Computed values

WTi8CrC10 (space group C2/m), neutral antisite Cr on the Ti sublattice (site 3 of 4), calculated in a cell of 40 atoms | DFT-r2SCAN | average displacement of first-nearest-neighbor atoms away from the defect site: -0.019 Å | largest displacement of a host atom: 0.040 Å
Hf4Nb2Al3C3 (space group C2/c), neutral Hf vacancy (site 1 of 2), calculated in a cell of 24 atoms | DFT-r2SCAN | average displacement of first-nearest-neighbor atoms away from the defect site: 0.070 Å | largest displacement of a host atom: 0.622 Å
Y4RuIr2 (space group R-3m), neutral Y-on-Ir antisite, 28-atom cell | DFT-r2SCAN | average displacement of first-nearest-neighbor atoms away from the defect site: 0.218 Å | largest displacement of a host atom: 0.439 Å
TaMo2CrN2 (space group P4mm), neutral Cr vacancy, calculated in a cell of 24 atoms | DFT-r2SCAN | average displacement of first-nearest-neighbor atoms away from the defect site: 0.100 Å | largest displacement of a host atom: 0.115 Å
YbZn2As2 (space group P-3m1), neutral Yb vacancy, calculated in a cell of 30 atoms | DFT-r2SCAN | average displacement of first-nearest-neighbor atoms away from the defect site: -0.016 Å | largest displacement of a host atom: 0.080 Å
La4Pt3Au (space group Pmm2), neutral La vacancy (next to 7 Pt), calculated in a cell of 32 atoms | DFT-r2SCAN | average displacement of first-nearest-neighbor atoms away from the defect site: 0.182 Å | largest displacement of a host atom: 0.367 Å
SrMgIrGe2 (space group I-4m2), neutral antisite Ge on the Ir sublattice, calculated in a cell of 25 atoms | DFT-r2SCAN | average displacement of first-nearest-neighbor atoms away from the defect site: 0.147 Å | largest displacement of a host atom: 0.150 Å
RhPdNi2Ge2 (space group P4mm), neutral Rh vacancy, calculated in a cell of 24 atoms | DFT-r2SCAN | average displacement of first-nearest-neighbor atoms away from the defect site: -0.007 Å | largest displacement of a host atom: 0.037 Å